Calculations on CsLaCdTe3 [Cmcm] with r²SCAN and r²SCAN+rVV10 yield a static dielectric constant of 10.8.
Calculations on CuN2P [No. 122] with r2SCAN yield a static dielectric constant of 10.3.
As measured, Nb2O5 (amorphous) has a static permittivity of 40. Calculations on R-Nb2O5 with r2SCAN yield a static dielectric constant of 21.7.
Calculations on C16H10CdCl2N10S2 [No. 2] with r²SCAN and r²SCAN+rVV10 yield a static dielectric constant of 4.1.
With r²SCAN+U and HSE06, we obtain for F6FeZr [No. 71] (remark: has imaginary modes) a static dielectric constant of 5.9.
Calculations on BiCuSe2 [Pnma] with r²SCAN and r²SCAN+rVV10 yield a static dielectric constant of 29.3.
Calculations on GeLaMnO5 [No. 2] with r²SCAN+U and HSE06 yield a static dielectric constant of 13.8.
Measurements on BaMgF4 (Cmc21) find a static permittivity of 10 (film). Calculations on BaMgF4 [Cmc21] with r2SCAN yield a static dielectric constant of 10.6.
Calculations on Ba3CrO9Zr2 [No. 12] with r²SCAN+U and HSE06 yield a static dielectric constant of 60.2.
Calculations on MgSn(AsO4)2 [C2/m] with r2SCAN yield a static dielectric constant of 8.5.
Calculations on AuFeO6Sr2 [No. 12] with r²SCAN+U and HSE06 yield a static dielectric constant of 24.7.
With r²SCAN+U and HSE06, we obtain for AgCuFeF6 [C2/c] a static dielectric constant of 7.0.
Calculations on Ba2SiSe3S [P21/m] with r²SCAN and r²SCAN+rVV10 yield a static dielectric constant of 16.3.
Calculations on HSi [No. 164] with r²SCAN and r²SCAN+rVV10 yield a static dielectric constant of 6.4.
With r²SCAN and r²SCAN+rVV10, we obtain for CuSe3ThTl [No. 63] a static dielectric constant of 18.6.
With r²SCAN+U and HSE06, we obtain for C2MnO6Sr [No. 148] a static dielectric constant of 11.3.